Calculated properties

1. CH3(ads) → CH2(ads) + H(ads) on IrAl(110) with mixed Al/Ir termination: optB88-vdW//rev-vdW-DF2 (remark: not checked against measurements) surface reaction energy ΔE, each adsorbate in its own cell 0.07 eV
2. reaction Me-amd* → CH3NC(CH3)NCH2* + H* on Ru(10-15), Me-amd: N,N'-dimethylacetamidinate: harmonic transition-state theory on rev-vdW-DF2 (remark: this method missed its lab check on barriers) log10 of the forward rate constant in s⁻¹ at 200 °C 7.3, log10 of the forward rate constant in s⁻¹ at 300 °C 8.3, log10 of the forward rate constant in s⁻¹ at 400 °C 9.0, log10 of the reverse reaction rate per site in s⁻¹ at unit coverages and 300 °C 5.8
3. 4H-SiC, fluorine-phosphorus pair (F_i–P_C), 4H polytype, charge 0, on the C site with 4 Si at 1.88 to 1.90 Å: r2SCAN Bader effective charge of an individual C atom at a distance of 3.4 Å from the defect center -2.69 e, mean Bader charge per atom for 2 C atoms lying 3.9 Å from the defect center -2.73 e, Bader effective charge of an individual Si atom at a distance of 4.3 Å from the defect center 2.76 e, Bader effective charge of an individual Si atom at a distance of 4.4 Å from the defect center 2.76 e, Bader effective charge of an individual C atom at a distance of 4.5 Å from the defect center -2.73 e, Bader effective charge of an individual Si atom at a distance of 4.7 Å from the defect center 2.75 e
4. H-covered GaP(001)-2×2, neutral Si atom on Ga's site, one H on each dimer, 1.18 nm² cell: r2SCAN+rVV10 (remark: this method missed its lab check) segregation energy from the tenth atomic layer to the second atomic layer (negative if favourable) -0.31 eV, segregation energy from the tenth atomic layer to the fourth atomic layer (negative if favourable) -0.37 eV, segregation energy from the tenth atomic layer to the sixth atomic layer (negative if favourable) -0.05 eV, segregation energy from the tenth atomic layer to the eighth atomic layer (negative if favourable) -0.08 eV
5. (110) facet of ZnF2, reaction Zn* + 2 F* + CO(g) → Zn vacancy + ZnF2(CO)(g) at a top Zn atom (originally bonded to 5 F), 1.65 nm² cell: ωB97M-V//r2SCAN+rVV10 (remark: not checked against measurements) net reaction energy per atom removed 3.64 eV
6. β-Si3N4(0001) with surface densities of 6.0 nm⁻² for NH2 and 6.0 nm⁻² for NH, band of the symmetric N-H stretch of weakly hydrogen-bonded NH2 bonded to Hf and Si (one mode per cell) at the reacting site before the step N-HfCl3* + NH3 → N-HfCl2(NH2)* + HCl (earlier: HfCl4 binds at N-H and loses Cl as HCl), 1.5 nm² cell: rev-vdW-DF2 (remark: such values missed their lab check in r2SCAN+rVV10) harmonic vibrational frequency 3349 cm-1
7. cubic GaAs [F-43m], tin replacing gallium at the intrinsic stacking fault on the (111) plane, charge +1, relative to its site in the bulk on the polar fault's lower-energy side: PBEsol on rescaled r2SCAN geometries (VASP) (remark: not checked against measurements; uncertain by about 0.005 eV from the potential step across the fault) site energy ΔE in a hexagonal (h) stacking environment, 0.4 Å from the centre of the planar defect towards the cation-terminated face -0.035 eV, segregation energy E_seg (negative if favourable) in locally hexagonal stacking, 2.9 Å from the fault centre on the anion-face side -0.021 eV
8. MoOCl3 adsorbed on Mo(321): detailed balance with unit sticking on r2SCAN+rVV10//rev-vdW-DF2 (remark: the same calculation in rev-vdW-DF2 missed its lab check on binding energies; some starts fell apart, so it may be short-lived) log₁₀ of the desorption rate coefficient in s⁻¹ at 200 °C -54.1, log₁₀ of the desorption rate coefficient in s⁻¹ at 300 °C -41.3, log₁₀ of the desorption rate coefficient in s⁻¹ at 400 °C -32.4